Computed values

## Cs₂CuAuI₆ (I4/mmm)
PET-OMat-S+D3(BJ) (machine-learned potential) results
shear modulus (Hill average): 6.03 GPa
Young's modulus (Hill average): 15.64 GPa
elastic constant C11: 23.11 GPa
elastic constant C12: 13.32 GPa
elastic constant C13: 4.16 GPa
elastic constant C33: 26.98 GPa

## Sc₆Se₅S (C2/m)
SevenNet-l3i5 (machine-learned potential) results
shear modulus (Hill average): 28.84 GPa
Young's modulus (Hill average): 76.99 GPa
Poisson's ratio (Hill average): 0.335
longitudinal speed of sound in a polycrystal: 4.926 km/s
transverse speed of sound in a polycrystal: 2.456 km/s
elastic Debye temperature: 301.4 K

## Mn₃Fe₉Co₂Ni (Cm)
MEAM (force field) results
shear modulus (Hill average): 49.05 GPa
Young's modulus (Hill average): 134.3 GPa
highest zone-centre vibration of the computed cell: 263.2 cm⁻¹
energy of mixing from MnFe3Ni and MnFe3Co in the R3m structure: -0.053 meV/atom
Poisson's ratio (Hill average): 0.369
longitudinal speed of sound in a polycrystal: 5.449 km/s

## KRbMnF₅ (Pmmm)
DFT-PBEsol results
shear modulus (Hill average): 7.77 GPa
Young's modulus (Hill average): 20.84 GPa
highest zone-centre vibration of the computed cell: 557.4 cm⁻¹
largest spin moment on one atom: 3.644 μB
Poisson's ratio (Hill average): 0.341
longitudinal speed of sound in a polycrystal: 3.171 km/s

## Ta2O5 (C2/m)
DFT-HSE06 results
shear modulus (Hill average): 26.67 GPa
Young's modulus (Hill average): 71.30 GPa
Poisson's ratio (Hill average): 0.337
longitudinal speed of sound in a polycrystal: 4.317 km/s
transverse speed of sound in a polycrystal: 2.143 km/s
elastic Debye temperature: 272.9 K
measured: Ta2O5 (phase not stated): shear modulus = 58 GPa (effective C44 of textured sputtered film, surface acoustic waves), Young's modulus = 144 GPa (film, dual ion beam sputtered, after annealing), Poisson's ratio = 0.29 (film), longitudinal speed of sound = 4.8 km/s (textured sputtered film, surface acoustic waves), transverse speed of sound = 2.6 km/s (textured polycrystalline sputtered film)

## ordered Ta₁.₅Nb₀.₅Ru₃ (Amm2)
MACE-MPA-0 (machine-learned potential) results
shear modulus (Hill average): 54.86 GPa
Young's modulus (Hill average): 150.9 GPa
highest zone-centre vibration of the computed cell: 226.0 cm⁻¹
energy of mixing from Ta2Ru3 and Nb2Ru3 in the I4/mmm structure: -5.442 meV/atom
Poisson's ratio (Hill average): 0.376
longitudinal speed of sound in a polycrystal: 4.601 km/s

## Sr2Y2O5 (C2/m)
MACE-MPA-0 (machine-learned potential) results
shear modulus (Hill average): 47.91 GPa
Young's modulus (Hill average): 124.8 GPa
highest zone-centre vibration of the computed cell: 500.8 cm⁻¹
Poisson's ratio (Hill average): 0.302
longitudinal speed of sound in a polycrystal: 5.907 km/s
transverse speed of sound in a polycrystal: 3.144 km/s

## MgTlO₆I (P312)
SevenNet-0 (machine-learned potential) results
shear modulus (Hill average): 41.95 GPa
Young's modulus (Hill average): 110.0 GPa
elastic constant C11: 179.9 GPa
elastic constant C12: 85.21 GPa
elastic constant C13: 59.99 GPa
elastic constant C33: 124.7 GPa